## Ga5Al2As4Sb3 (space group R3m), -1.5% (10-10) biaxial strain, out-of-plane dimension fixed
r2SCAN results
strain energy E_s: 5.729 meV atom⁻¹
mean in-plane stress σ_∥ (positive = tensile): -2.502 GPa

## bismuth oxyselenide (space group I4/mmm), -0.5% strain applied along the [100] axis
GAM results
strain energy E_s: 0.196 meV atom⁻¹
σ_uniaxial (tensile > 0): -0.530 GPa

## SnGeSeTe (space group R3m), +3% equibiaxial strain in (0001)
r2SCAN results
strain energy E_s: 11.92 meV atom⁻¹
mean in-plane stress σ_∥ (positive = tensile): 2.230 GPa

## Sn2Ge2SSe3 (space group R3m), +1.5% strain applied along the [11-20] axis
r2SCAN results
strain energy E_s: 0.845 meV atom⁻¹
σ_uniaxial (tensile > 0): 0.716 GPa

## D022 VNi3 (space group I4/mmm), +0.75% equibiaxial strain in (001)
MEAM (force field) results
strain energy E_s: 1.414 meV atom⁻¹
mean in-plane stress σ_∥ (positive = tensile): 2.445 GPa

## Al3BP3As (space group Pmm2), +0.75% equibiaxial strain in (001)
PBEsol results
strain energy E_s: 0.960 meV atom⁻¹
mean in-plane stress σ_∥ (positive = tensile): 1.100 GPa

## β-PbO2 (space group P42/mnm), +1.5% biaxial strain in the (110) plane
PET-MAD-S 1.6+D3(BJ) (machine-learned potential) results
strain energy E_s: 7.170 meV atom⁻¹
mean in-plane stress σ_∥ (positive = tensile): 5.284 GPa

## chalcopyrite lithium indium telluride, +0.8% equibiaxial strain in (110)
r2SCAN+D3(BJ) results
strain energy E_s: 0.644 meV atom⁻¹
mean in-plane stress σ_∥ (positive = tensile): 0.397 GPa

## B2 RhIn, -3% equibiaxial strain in (001)
LDA results
remark: doubtful
strain energy E_s: -4.581 meV atom⁻¹

## lithium niobate-type zinc metagermanate, -1% strain applied along the [11-20] axis
r2SCAN results
strain energy E_s: 1.000 meV atom⁻¹
σ_uniaxial (tensile > 0): -3.354 GPa

## n = 2 Ruddlesden–Popper Sr3Ti2O7, shear strain of +2.25% between the [100] and [001] directions
r2SCAN+D3(BJ) results
strain energy E_s: 1.693 meV atom⁻¹
σ_shear: 1.886 GPa

## potassium rubidium platinum hydride KRb3Pt2H4 (space group P-4m2), -1.6% strain applied along the [100] axis
AM05 results
strain energy E_s: 0.599 meV atom⁻¹
σ_uniaxial (tensile > 0): -0.415 GPa